Simulation summary

According to PET-OMat-S (machine-learned potential), Ga5Al3Sb4As4 in #38 has a lowest zone-centre optic mode frequency (negative when imaginary) of 50.28 cm-1.